tetragonal Ta2Nb2CN3 in P4/mmm, No. 123 by r²SCAN => energy of formation -1.00 eV/atom
hexagonal AlVO2Se2 in P-6m2, No. 187 by PBE+D3(BJ) (remark: doubtful) => net moment 0.07 μB/atom